DFT results

Within r2SCAN+U, K2CoCl2F4 (C2/m) is found to have a nearest-neighbour Co–F distance of 1.79 Å, a nearest-neighbour Co–Cl distance of 2.25 Å and a nearest-neighbour K–F distance of 2.78 Å.